Q: What does RPBE ΔSCF on r2SCAN+rVV10 geometries give for a surface Cu atom (bonded to 9 Cu, and to Al of the adsorbate; level with the adsorbate-free surface's top heavy atom; one of 2 alike) beside intact adsorbed AlMe2(OiPr) on clean Cu(111) (coverage 0.67 per nm²) (remark: its lab check passed, but had no case like this)?
A: The binding energy of the Cu 2p3/2 photoemission line (zero at the Fermi level, calibrated using one measured line) is 932.73 eV and the Cu 2p3/2 binding energy shift relative to the substrate peak is -0.08 eV.

Task: estimate the PBEsol ΔSCF on r2SCAN+rVV10 geometries result for a surface Cu atom (bonded to H and O, and to Si of the adsorbate; 0.7 Å below the adsorbate-free surface's top heavy atom) beside reacted trisilylamine (split into H8NSi3 (on Cu and O) and H (on Cu)) on clean Cu₂O(111) (coverage 0.81 per nm²) (remark: its lab check passed, but had no case like this; another termination may be more stable; the surface is metastable, as it has a lower form; its calibration, in a metal, may not carry over; other products may be lower; less sure for a transition metal in a compound).
Answer: Cu 2p3/2 core ionization energy (relative to the vacuum level of the surface with no adsorbate, calibrated using one experimental peak) 937.98 eV